Calculated properties

[ωB97X-D3(BJ)] gaseous Rh(Me-amd)(C2H4)2⁺, doublet, cation of: (N,N'-dimethylacetamidinato)bis(ethylene)rhodium: zero-point energy = 6.590 eV
[r2SCAN+rVV10] otherwise hydrogen-covered silicon (110) face, band of the symmetric As-H stretch of AsH2 bonded to Si (mixed with the Si-H stretch of SiH bonded to three Si; one mode per cell) at the reacting site after the step AsH3(g) → AsH2* + H* (at two bonded surface atoms (bare Si and bare Si)), A_cell = 1.3 nm² (remark: the product may have lower forms): harmonic wavenumber = 2165 cm-1, anharmonic wavenumber (Morse estimate) = 2087 cm-1, harmonic wavenumber with D in place of H = 1543 cm-1
[PBE0-D3(BJ)//ωB97X-D3(BJ)] gas-phase dissociation IrCp(C2H4)2 → Ir(C2H4)2 + Cp (remark: not checked against measurements): bond dissociation energy at 0 K = 3.74 eV
[r2SCAN+rVV10//rev-vdW-DF2] Cl-precovered (10.3 atoms/nm²), Si-terminated C54-TiSi₂(111) with adsorbed Si₃H₈, lateral cell area: 1.36 nm² (remark: the same calculation in rev-vdW-DF2 missed its lab check on clean surfaces; the surface itself rearranges; the layer rearranges into a lower form than its reference; an adsorbed state may be short-lived; it may split as it lands; the layer has a lower arrangement that the search missed; may include a further rebuilding of the surface): adsorption energy (negative if bound) = -0.34 eV
[ωB97M-V//ωB97X-D3(BJ)] gas-phase dissociation SiF3(acac)⁺ (rearranged) → SiF3⁺ + acac, acac: acetylacetonato (remark: not checked against measurements): dissociation energy at 0 K = 4.45 eV
[DD-PBE0] O-site F in amorphous Ga-Zn mixed oxide ([Ga]:[Zn] = 5:1), O site originally coordinated by three Ga at 1.81, 1.87 and 1.96 Å, Fermi level at the CBM, relative to ½F₂ and ½O₂ (remark: a learned potential made the glass; not checked against measurements; one site in one model; includes a lasting rearrangement of the glass): formation energy (charge -1) = -0.48 eV
[r2SCAN+rVV10//rev-vdW-DF2] AlCl/RuAl(100) adlayer system with Al termination, lateral cell area: 1.07 nm² (remark: not checked against measurements; lies above a mixture of thinner and denser layers in rev-vdW-DF2): mean adsorption energy per adsorbate (negative if bound) (1.9 per nm²) = -2.36 eV
[DFT (LDA)] perovskite CaZrO3, (001) film at +3% biaxial strain, space group Cc, pseudocubic axes a ≤ b, single domain at 0 K and fixed strain (remark: not checked against measurements): lowest principal static permittivity = 19.6, middle principal static permittivity = 22.5, highest principal static permittivity = 25.3